Computed values

tetragonal sodium bismuth fluoride (I4_1/amd) by HSE12s → lowest zone-center optical phonon frequency (negative if imaginary) -47.29 cm^-1
triclinic HgGaAlTeSe<sub>3</sub> (No. 1) by PBEsol (remark: doubtful) → total (electronic + ionic) dielectric constant 13
monoclinic Li<sub>2</sub>HF (No. 12) by LDA → volume per atom 8 A^3/atom
hexagonal NaIrS<sub>2</sub> (No. 194) by HSE06 → computed bandgap 2.0 eV
TiAs (P-6m2), -3% biaxial strain in the (0001) plane by LDA+SOC → electronic density of states near the Fermi level (within about 0.2 eV) 1.343 states/eV per atom, highest spin moment of any atom 0.280 Bohr magnetons, maximum absolute m<sub>orb</sub> over all atomic sites 0.009 Bohr magnetons
Pb3ZnSn2S6 (C2/m) by HSE06 → computed smallest direct gap 0.855 eV
trigonal AcScSO<sub>6</sub> (No. 149) by HSE06 → computed bandgap 4.3 eV
L12 ScIr3 (Pm-3m) by HSE06 → lowest zone-center optical phonon frequency (negative if imaginary) 126.0 cm^-1
triclinic HgSc2SeTe3 (P1) by HSE06 → computed bandgap 1.7 eV
K2RbErI6 (R3) by SevenNet-l3i5 (machine-learned potential) → second-order elastic constant C<sub>44</sub> 3.12 GPa, Poisson's ratio (Voigt–Reuss–Hill average) 0.361, polycrystalline P-wave velocity 1.573 km/s, polycrystalline transverse sound velocity 0.734 km/s, Debye temperature Θ<sub>D</sub> from the average sound velocity 66.01 K
orthorhombic Pb<sub>2</sub>IrO<sub>3</sub> (No. 71) by PBEsol (remark: without LO-TO splitting) → highest optical phonon frequency at Γ 781 cm^-1
tetragonal AuGa<sub>5</sub>Te<sub>8</sub> (No. 111) by PBEsol → volume per atom 30 A^3/atom
AgGaSSe (I212121) by PBEsol → volume per atom 23 A^3/atom
In3Al2N2As3 (R3m) by LDA (remark: doubtful: it includes the strain energy of another functional's geometry) → formation energy per atom -0.2 eV/atom
CsKC8N6 (Cm) by PBEsol (remark: doubtful: the cell and its end members may not have kept one structure) → KC<sub>4</sub>N<sub>3</sub>–CsC<sub>4</sub>N<sub>3</sub> mixing energy (P-1 endmembers as reference) 3.289 meV atom⁻¹
orthorhombic NbW<sub>2</sub>C<sub>2</sub>N (No. 38) by r²SCAN → computed bandgap 0.0 eV